Calculated properties

PBEsol on rescaled r2SCAN geometries run on cubic RuSi [Pm3̄m, no. 221], freestanding 0.47-nm-diameter nanowire oriented along the [100] direction, 4 atoms per unit cell, composition Ru₂Si₂ (remark: not checked against measurements) finished: excess energy over the bulk crystal (0 K) = 1.898 eV/atom, excess energy per nominal surface area (0 K) = 2.86 J/m²
RPBE//rev-vdW-DF2 run on AlH(CH₃)₂F* + TiF₃* -> Ti(CH₃)F₃* + AlH(CH₃)F* on γ-TiAl(110) with Al termination (remark: may include the slab's own magnetism; the barrier may be too low, as DFT didn't follow the whole path) finished: activation barrier from the separately adsorbed reactants = 0.88 eV
r2SCAN+rVV10 run on TiN(111) covered by 2/3 ML O + 1/3 ML OH, both on the N sites that continue the bulk lattice, N atom (in H5N2, which has no bond to the surface; bonded to 2 H and N; donating an H bond to O) of reacted N2H4 (turned into H5N2 (with H from the slab, with no bond to the surface)), surface coverage 1.08 nm⁻² (remark: an idealized termination; other products may be lower) finished: shortest bond length N-H = 1.02 Å, longest bond length N-H = 1.03 Å, bond length N-N = 1.45 Å, hydrogen-bond length from H to its acceptor (donated to O) = 1.91 Å, height above the adsorbate-free surface's top heavy atom = 2.6 Å
DFT-HSE06 run on GaN (wurtzite), Sc content 50% of all cation sites, adjacent basal planes filled in turn by Sc, Ga₂₄Sc₂₄N₄₈ cell at its equilibrium lattice parameters (remark: not checked against measurements) finished: longitudinal sound speed along c at open circuit = 7.51 km/s
r2SCAN+rVV10 run on bare (0001) face of ruthenium, reaction Hf(MeCp)2Me(OMe) → C14H19HfO* + H* (by C-H scission; Hf(MeCp)2Me(OMe) = methoxo(methyl)bis(methylcyclopentadienyl)hafnium) at a full inhibitor layer of ethanol (bound by EtOH → C2H5O* + ½ H2; 5.7 per nm²), 1.57 nm² of surface per supercell (remark: not checked against measurements) finished: reaction energy (from the separated reactants to the adsorbed products) = 0.55 eV
rev-vdW-DF2 run on Ge in place of one Si atom 0.5 Å below the Si-terminated tetragonal MoSi2(112) surface (remark: this method missed its lab check on pure metals) finished: substitution energy (Ge taken from solid Ge, Si returned to solid Si) = 0.03 eV, segregation energy (from the like site 4.4 Å deep, negative if this site is favored) = -0.55 eV
harmonic transition-state theory on RPBE//rev-vdW-DF2 run on Ir(111): cyclo[CCH(O)CH₂CH₂CHCHCH₂CH₂]* → cyclo[CCH(O)CH₂CH₂CCHCH₂CH₂]* + H* finished: log10 of the forward rate constant in s⁻¹ (200 °C) = 13.0, log10 of the forward rate constant in s⁻¹ (300 °C) = 13.0, log10 of the forward rate constant in s⁻¹ (400 °C) = 13.1, log10 of the backward rate constant in s⁻¹ (300 °C, per site at unit coverages) = 7.6
LAK run on orthorhombic CuTe, r2SCAN-relaxed structure, a < b < c (remark: without dispersion, so weakly bound layers or chains may lie too far apart; the lattice has imaginary phonons at 295 K in one or more functionals) finished: ballistic conductance per area (across the (001) plane) = 0.0559 ×10¹⁵ S/m², ballistic conductance per area (across the (100) plane) = 0.601 ×10¹⁵ S/m², ballistic conductance per area (across the (010) plane) = 0.449 ×10¹⁵ S/m², ballistic conductance per area (across the (110) plane) = 0.632 ×10¹⁵ S/m², ballistic conductance per area (across the (101) plane) = 0.550 ×10¹⁵ S/m², ballistic conductance per area (across the (011) plane) = 0.396 ×10¹⁵ S/m²